{"compound": "sphalerite zinc telluride", "system": "point defect P_Zn, charge +1, no free-carrier scattering", "method": "HSE06 (partly with r2SCAN force constants) + T-matrix and Boltzmann transport", "remark": "the same calculation in r2SCAN missed its lab check on dopants that give free carriers; the defect's scattering is probably a little low; from a small supercell, whose images affect the defect strongly", "critical defect concentration for a 10% drop in κL at 300 K [per cm³]": 7.3e+17, "critical defect concentration for a 50% drop in κL at 300 K [per cm³]": 3e+19}
{"compound": "amorphous SiO₂ surface at a coverage of 4.1 F atoms per nm²", "system": "N atom (bonded to C and Mo; one of 2 alike) of intact adsorbed Mo(NtBu)2(NMe2)2, coverage 0.69 per nm²", "method": "r2SCAN ΔSCF on r2SCAN+rVV10 geometries", "remark": "its lab check passed, but had no case like this; one small patch, and a learned potential made the glass; the surface is metastable, as it has a lower form", "N 1s core-level binding energy (CLBE, from the surface's pre-adsorption vacuum level, aligned to one measured peak) [eV]": 403.16}
{"compound": "monoclinic zirconium(IV) oxide", "space_group": "P2₁/c", "system": "Nb_Zr–F_O center, charge +1, spin 1/2, on the O site with 3 Zr at a mean 2.09 Å, about C1 symmetry, nucleus: Nb with 6 O at 1.99 to 2.22 Å and 1 F at 2.23 Å, part of the defect and with the most spin", "method": "DD-PBE0 on HSE06 geometries", "Voronoi spin population of the atom [electrons]": 0.778}
{"compound": "gas-phase ion-pair formation e⁻ + PtCl2(cod) → PtCl2⁻ + cod⁺ + e⁻", "system": "cod: 1,5-cyclooctadiene", "method": "PBE0-D3(BJ)//ωB97X-D3(BJ)", "remark": "not checked against measurements", "minimum energy thermochemically required for the reaction at 0 K [eV]": 8.36}
{"compound": "GaN (wurtzite), Li content 12.5% and Ta content 12.5% of cation sites", "system": "stress-free, one quasi-random Ga36Li6Ta6N48 cell", "method": "r2SCAN+rVV10", "mean u parameter": 0.3940}
{"compound": "ZrCl₄/fluorinated MgO(111), 13.1 nm⁻² bridging F", "system": "coverage 1.09 per nm², intact", "method": "HSE06-D3//r2SCAN+rVV10", "remark": "not checked against measurements", "adsorption energy E_ads (negative = exothermic) [eV]": -0.66}
{"compound": "zirconium(IV) carbide", "space_group": "Fm-3m", "system": "Pd impurity, rich limits set by the pure elements or spontaneous vacancies, ignoring other compounds", "method": "PBEsol on r2SCAN geometries", "remark": "the same calculation in r2SCAN missed its lab check", "Q (V_C mechanism, equilibrium, Zr-rich, from the most stable site) [eV]": 2.86, "equilibrium Ea for C-vacancy-assisted diffusion from the ground-state site, C-rich [eV]": 3.83}
{"compound": "reaction Al(N(CH3)2)(C2H5)* → Al(N(CH3)2)* + C2H5* on Al-terminated D023-ZrAl3(110)", "method": "harmonic transition-state theory on RPBE//rev-vdW-DF2", "log10 of the forward rate coefficient in s⁻¹ at 200 °C": 5.1, "log10 of the forward rate coefficient in s⁻¹ at 300 °C": 6.4, "log10 of the forward rate coefficient in s⁻¹ at 400 °C": 7.4, "common logarithm of the rate constant of the back reaction in s⁻¹ per site, at 300 °C and unit coverages": 10.6}
{"compound": "tungsten silicide", "space_group": "I4/mmm", "system": "point defect Sbᵢ", "method": "RPBE on r2SCAN geometries", "remark": "not checked against measurements; may not be converged with the cell's size; it pushes an atom of Si off its site", "solution energy of Sb relative to bulk Sb [eV]": 8.53}
{"compound": "(10-10)-oriented β-Si₃N₄ with surface concentrations of 4.5 × 10¹⁴ NH₂/cm² and 4.5 × 10¹⁴ NH/cm²", "system": "surface N atom (bonded to 2 H and Si, and to Al of the adsorbate; donating 2 H bonds to N; 0.1 Å above the adsorbate-free surface's top heavy atom) beside intact adsorbed AlMe3, coverage 0.76 per nm²", "method": "PBEsol ΔSCF on r2SCAN+rVV10 geometries", "remark": "its lab check passed, but had no case like this", "N 1s core-level binding energy (CLBE, from the surface's pre-adsorption vacuum level, aligned to one measured peak) [eV]": 402.77, "XPS chemical shift of N 1s from the substrate component [eV]": 1.30}
{"compound": "initially unpassivated ruthenium (10-10) surface with chlorine adsorbed to an areal density of 1.1 atoms/nm²", "system": "0.92 nm² cell", "method": "r2SCAN+rVV10", "remark": "its electronic state is in doubt; r2SCAN+rVV10's magnetism here may be an artefact", "mean net atomic charge (Bader) of added Cl with 2 Ru neighbors [e]": -0.49, "average Cl–Ru bond length of added Cl bonded to 2 Ru [angstrom]": 2.398}
{"compound": "CuAu-I ordered InGaAs₂", "system": "Zn_Ga–Si_Ga center, In and Ga in alternate (001) planes (the real alloy is mostly random), charge 0, atom: Zn with 4 As at 2.46 to 2.53 Å, part of the defect", "method": "HSE06 ΔSCF on r2SCAN geometries", "remark": "such values missed their lab check, which had only other elements; one k-point can split like atoms by about 0.3 eV", "Zn 2p core-level binding energy shift relative to substitutional Zn on the Ga site in charge state -1 [eV]": 0.29}
{"compound": "clean InP(001)-2×4 with mixed dimers", "system": "reaction As(CH3)3(g) → As(CH3)2* + CH3* (dissociative adsorption; As(CH3)2 goes to the P atom and CH3 to the In atom) at the two atoms of one dimer (bare In and bare P), 2.77 nm² cell", "method": "r2SCAN+rVV10", "remark": "charges from the smooth valence density", "total Bader charge of the incoming gas-phase atoms at the transition state [e]": -0.08, "combined Bader charge of the gas-phase-derived atoms in the adsorbed product state [e]": -0.29}
{"compound": "In-Ga-Zn oxide (amorphous, 1:3:2 metal atomic ratio)", "system": "Zn atom (bonded to 4 O; 3.15 Å from the defect) at an O vacancy (charge +2; the missing O was bonded to 1 In and 2 Ga; nearest metals In at 2.2 Å, Ga at 2.4 Å, Ga at 2.8 Å, Ga at 2.9 Å and Zn at 3.0 Å)", "method": "HSE06 on r2SCAN geometries", "remark": "such values missed their lab check; a learned potential made the glass", "nuclear quadrupole coupling constant C_Q of ⁶⁷Zn [MHz]": 14.7}
{"compound": "scandium-doped Hf₀.₅Zr₀.₅O₂ in the polar Pca2_1 phase, Sc on 12.5% of cation sites with compensating V_O on 3.12% of O sites", "system": "clamped to the polar phase's (001) plane at 0% biaxial strain, in its own lowest orientation, one quasi-random Hf14Zr14Sc4O62 cell", "method": "DFT (PBEsol)", "remark": "not checked against measurements", "shortest pseudocubic lattice parameter [angstrom]": 5.038, "bpc (apc ≤ bpc ≤ cpc) [angstrom]": 5.076, "pseudocubic long-axis length [angstrom]": 5.209}
{"compound": "Cl on N's site in a stack of amorphous HfO2 between TiN(001) electrodes", "system": "in the electrode's outer plane at interface 1, at a site bonded to 5 Ti, 8.6×10¹³ per cm²", "method": "hybrid DFT (HSE06)", "remark": "one site in one model; only its sign was checked against measurements", "shift of the metal/oxide barrier for electrons (positive toward higher effective work function) [eV]": -0.03}
{"compound": "OSG (SiCOH) with one methyl group per Si atom (modeled as Si₂₂C₂₂O₃₃H₆₆)", "system": "reaction Si-CH3 + CH3OH → Si-OCH3 + CH4 of one molecule with one Si-CH3 bond, at one 1.86 Å bond picked as typical, with the attacked Si bonded to 2 O and 2 C, and the leaving C to 3 H and 1 Si at angles of 110°, 111° and 112° to the bond", "method": "PBE0-D3(BJ) on r2SCAN+rVV10 geometries", "remark": "the glass is a bond-switching model", "theoretical HOMO–LUMO gap at Γ of the initial molecule-free cell [eV]": 7.65, "theoretical supercell band gap at Γ with the unreacted molecule nearby [eV]": 7.45, "theoretical band gap Eg at Γ for the transition structure [eV]": 7.03, "theoretical Γ-point band gap of the product supercell [eV]": 7.81}
{"compound": "amorphous HfO₂ surface at a coverage of 6.7 F atoms per nm²", "system": "surface F atom (bonded to Hf; accepting an H bond from O; 1.5 Å below the adsorbate-free surface's top heavy atom) beside intact adsorbed acetic acid, coverage 0.84 per nm²", "method": "PBEsol ΔSCF on r2SCAN+rVV10 geometries", "remark": "its lab check passed, but had no case like this; one small patch, and a learned potential made the glass; the surface is metastable, as it has a lower form; at best metastable, as a reacted form is lower; a bond of the surface opens", "F 1s core-level binding energy (CLBE, from the surface's pre-adsorption vacuum level, aligned to one measured peak) [eV]": 690.93}
{"compound": "In-Ga-Zn oxide (amorphous, 2:1:2 metal atomic ratio)", "system": "In atom (with a share of the trapped electrons; neighbours O at 2.05, 2.21 and 2.22 Å; nearest metal Zn at 2.71 Å; 3.73 Å from the defect) at interstitial H (charge -1; as a hydroxyl; nearest metals In at 2.7 Å, Zn at 2.7 Å, Zn at 2.7 Å, Ga at 2.9 Å and Zn at 3.0 Å)", "method": "DFT (r2SCAN)", "remark": "not checked against measurements; a learned potential made the glass; metals trap two of the electrons, and in HSE06 such forms are almost never as stable as charge +1; includes a lasting rearrangement of the glass; without the cell's charged background, about 0.2 eV higher per unit of positive charge; with the core hole its sign may differ", "initial-state In 1s core-level shift (CLS) from the mean In binding energy in the defect-free film [eV]": 0.17, "In 1s binding energy shift in the initial-state approximation, relative to the same atom without the defect [eV]": 0.08}
{"compound": "ZrO₂ (polar orthorhombic, No. 29) doped with La and Nb on 6.25% and 6.25% of the cation sites respectively", "system": "(001) film at -2% biaxial strain, one quasi-random Zr28La2Nb2O64 cell, uniform polarization reversal with the polar and spacer layers swapping roles", "method": "r2SCAN+rVV10", "remark": "this method missed its lab check; real films switch at far lower fields", "intrinsic switching field from the maximum slope of the energy path, forward [MV/cm]": 7.7, "intrinsic switching field from the maximum slope of the energy path, backward [MV/cm]": 8.9}
{"compound": "Ga vacancy near the pseudomorphic Al₀.₂₅Ga₀.₇₅N/GaN(0001) interface", "system": "4.2 Å into the Al0.25Ga0.75N from interface 1, the Ga face, (0001), of GaN against Al0.25Ga0.75N, at a site bonded to 4 N", "method": "hybrid DFT (HSE06)", "remark": "one site in one model; this method missed its lab check", "Franck–Condon (vertical) charge transition level, -1 → -2, above the GaN valence band edge [eV]": 2.39, "reorganization energy in the final charge state, q = -1 → -2 [eV]": 0.62, "Franck–Condon (vertical) charge transition level, -2 → -1, above the GaN valence band edge [eV]": 1.23, "reorganization energy in the final charge state, q = -2 → -1 [eV]": 0.54, "mass-weighted displacement ΔQ between charge states -1 and -2 [amu^½ Å]": 1.6}
{"compound": "gaseous disilazane", "method": "binary-encounter-Bethe (BEB) theory on G0W0 levels//ωB97X-D3(BJ)", "remark": "not checked against measurements", "ionization rate constant Kiz for Maxwellian electrons at Te = 2 eV [m³/s]": 2.2e-16, "ionization rate constant Kiz for Maxwellian electrons at Te = 3 eV [m³/s]": 2.1e-15, "ionization rate constant Kiz for Maxwellian electrons at Te = 5 eV [m³/s]": 1.5e-14, "ionization rate constant Kiz for Maxwellian electrons at Te = 10 eV [m³/s]": 8.1e-14}
{"compound": "the reaction SiH3Cl* → SiH3* + Cl* on Si-terminated Mo3Si(110) precovered with 5.9 I per nm²", "system": "1.35 nm² cell", "method": "optB88-vdW//rev-vdW-DF2", "remark": "the same calculation in rev-vdW-DF2 missed its lab check on clean surfaces' barriers; an adsorbed state may be short-lived", "activation energy of the reverse reaction from the separately adsorbed products [eV]": 0.21}
{"compound": "melt-quenched amorphous InGaZnO₄ (quench rate 270 K/ps)", "system": "O atom (neighbours Zn at 1.86 Å (which has 3 O), Ga at 1.92 Å (4 O), Zn at 2.14 Å (5 O), In at 2.27 Å (5 O); 3.47 Å from the defect) at an O vacancy (charge +2; the missing O was bonded to 1 In and 2 Zn; nearest metals Zn at 2.6 Å, Zn at 2.7 Å, In at 3.1 Å, Zn at 3.5 Å and Ga at 3.6 Å), 1 eV broadening, energy scale calibrated to ZnO's measured peak", "method": "r2SCAN with half a core hole", "remark": "not checked against measurements; a learned potential made the glass; includes a lasting rearrangement of the glass", "X-ray absorption cross-section σ at O K-edge peak 1 of 5 [Mb]": 0.98, "maximum cross-section σ_max of O K-edge absorption peak 2 of 5 [Mb]": 1.01, "O K-edge absorption cross section at the 3rd of 5 peaks [Mb]": 1.13, "photoabsorption cross-section σ at O K-edge peak 4 of 5 [Mb]": 0.81, "photoabsorption cross-section σ at O K-edge peak 5 of 5 [Mb]": 0.45}
{"compound": "Al₃Hf", "space_group": "I4/mmm", "system": "isolated 1.88 nm thick (112) slab, D022 structure, 8 atomic layers", "method": "PBEsol on rescaled r2SCAN geometries", "N(EF) [states/(eV atom)]": 0.373}
{"compound": "tritantalum pentanitride", "space_group": "Cmcm", "system": "point defect Se_N, on the 8f site with 3 Ta neighbours at a mean 2.01 Å, with chemical potentials relative to the elements of -0.68 eV for Se and -1.02 eV for N", "method": "r2SCAN with HSE06 band edges + a hydrogenic model with r2SCAN's band mass", "remark": "not checked against measurements", "formation energy in the 0 charge state with the Fermi level at the valence band maximum [eV]": 2.67}
{"compound": "reaction Mo((CH3)3CN)2(N(CH3)2)2* → Mo((CH3)3CN)2(N(CH3)2)* + N(CH3)2* on Si-terminated tetragonal MoSi2(112) precovered with 4.8 H per nm²", "system": "1.65 nm² cell", "method": "r2SCAN+rVV10//rev-vdW-DF2", "remark": "the same calculation in rev-vdW-DF2 missed its lab check on clean surfaces' barriers", "activation barrier relative to the adsorbed reactant [eV]": 0.32, "TS energy vs. gas-phase reactant [eV]": -2.93, "ΔETS relative to the clean surface (gas-phase reference for both) [eV]": 0.18}
{"compound": "aluminum-doped ZrO₂ in the polar Pca2_1 phase, Al on 12.5% of cation sites with compensating V_O on 3.12% of O sites", "system": "(001) film at -2% biaxial strain, one quasi-random Zr28Al4O62 cell", "method": "DFT-LDA", "remark": "not checked against measurements; the polar phase is strongly distorted", "theoretical bandgap (counting any defect levels) [eV]": 3.67}
{"compound": "thermal ALD of Pt on Pt(111) from MeCpPtMe3, then H₂", "system": "doses: 10 Pa for 2 s then 100 Pa for 10 s, with 5 s purges", "method": "a mean-field microkinetic model on optB88-vdW//rev-vdW-DF2 (worse than guessing on published processes)", "remark": "this model missed its lab check; the model has no sink for the precursor's carbon, so any that stays limits growth; no growth of Pt; that may be false, as this functional puts deposition too far uphill", "net Pt gain per ALD cycle at a substrate temperature of 100 °C [atoms/nm²]": 0.055, "net Pt gain per ALD cycle at a substrate temperature of 200 °C [atoms/nm²]": 0.00}
{"compound": "aqueous [TiO(C3H4O3)(OH)2]²⁻", "system": "distorted trigonal bipyramidal, singlet, ligand bound by 1 alcohol O and 1 carboxyl O; ligand, in any protonation state: L-lactate", "method": "B3LYP-D4/C-PCM with no outer waters", "Ti–O bond length to the ligand's alcohol group [angstrom]": 1.947, "titanium–carboxyl oxygen bond length [angstrom]": 2.163, "Ti–O_oxo distance [angstrom]": 1.690, "min. bond length (Ti-OH) [angstrom]": 1.924, "Ti–OH bond length (max) [angstrom]": 1.947}
{"compound": "amorphous ternary oxide containing indium and gallium in a mole ratio of 1 to 2", "system": "O atom (bonded to 3 Ga; 3.95 Å from the defect) at interstitial H (charge +1; as a hydroxyl; nearest metals Ga at 2.6 Å, Ga at 2.6 Å, Ga at 2.7 Å, Ga at 3.1 Å and In at 3.3 Å)", "method": "HSE06 on r2SCAN geometries", "remark": "such values missed their lab check; a learned potential made the glass; includes a lasting rearrangement of the glass", "oxygen-17 quadrupolar coupling C_Q [MHz]": 6.05}
{"compound": "bare (110)-oriented tungsten surface", "system": "surface W atom (bonded to 10 W, and to O and 2 N of the adsorbate; 0.1 Å above the adsorbate-free surface's top heavy atom) beside intact adsorbed N2O, coverage 0.88 per nm²", "method": "r2SCAN on r2SCAN+rVV10 geometries", "remark": "at best metastable, as a reacted form is lower", "ground-state q_Bader(W) [e]": 0.60, "Bader charge on core-ionised W, counting the hole's positive charge [e]": 0.05}